Calculated properties

compound  symmetry  system  theory  remark  result
Y2O2Te  I4/mmm, tetragonal  -  r²SCAN with independent particles and HSE06's gap  -  polarization anisotropy of the absorption onset 0.53 eV; high-frequency dielectric constant ε∞ in the independent-particle approximation 6.27; photovoltaic efficiency limit for an absorber thickness of 500 nm 1.9 %; absorption coefficient at 589 nm 0.00 per μm
Ba3BP3O12  Ibca, orthorhombic  -  PBE0  -  high-frequency dielectric constant 2.59; lowest optical phonon frequency at Γ 28 1/cm; max. Gamma-point phonon frequency (incl. LO/TO splitting) 1210 1/cm
La5AuTe4  I4/m, tetragonal  temperature: 300, mass of: Te, mass: 64.0  Boltzmann equation in r²SCAN+rVV10, with Te's mass set to 64  -  average frequency-normalised phonon broadening at 300 K from Boltzmann transport in r2SCAN with a modified mass for one element 0.74 %; off-diagonal share of the phonon thermal conductivity at 300 K from r2SCAN Boltzmann transport with one atomic species assigned a different mass 1.48 %; four-phonon contribution to the total scattering rate of heat-carrying phonons at 300 K with one element's mass modified (BTE, r2SCAN) 13.8 %; phonon MFP at 50% κL accumulation at 300 K from the r2SCAN BTE with the atomic mass of one element modified 55.2 nm
Nb3Mo5  Im-3m, cubic  -  r²SCAN  -  bulk modulus K 238 GPa
popovite (Cu5O2(AsO4)2)  -  element: Cu  PBEsol+U+V  -  average linear-response Hubbard U 9.21 eV; mean linear-response V (metal–ligand) 1.03 eV; d-orbital contribution to the valence band maximum from PBEsol+U+V 12 %
Mn5O8  C2/m  -  HSE  -  phonon mean free path at 50% cumulative lattice thermal conductivity at 300 K (BTE, HSE06) 49.1 nm; 4ph share of the total scattering rate of heat-carrying phonons at 300 K (HSE06 phonon BTE) 5.5 %; κL/κL,bulk for a grain size of 50 nm (HSE06, 300 K) 49.2 %
MgWIr2  Fm-3m, cubic  -  r²SCAN  -  modulus of rigidity (G) 63 GPa; E-modulus 174 GPa
delta-SrSiO3  -  -  a photodiode's simulation (drift-diffusion, with HSE06's gap and AMSET on r²SCAN's bands)  for evenly absorbed light, since the calculation absorbs none  PD bandwidth 0.07 GHz; saturation current density J_sat 12.5 A/cm²